Computed values

SnCd2Li2 (P4/mbm, No. 127) by PBEsol → density 6.03 g/cm³, states at Fermi level 0.29 per eV per atom
AlRh2Mg (Fm-3m, No. 225) by PBEsol → phonon-limited resistivity at 300 K along the best direction 2.90 μΩ cm, ratio of the highest to the lowest resistivity by direction 1.00, resistivity at 300 K of a square wire 8 nm wide 15.8 μΩ cm
alpha-Fe2O3 by r2SCAN → largest atomic moment 3.70 μB, magnetisation 0.00 T, lead of parallel spins over the best other order -398 meV per magnetic atom; vs lab value: ordered moment 4.9 μB (α, for Fe, 4.2 K), saturation magnetisation 0.00314 T (hematite (α), approximate, weak ferromagnetism)
Li2ZnSiS4 (I-4) by HSE06 → formation energy -1.14 eV/atom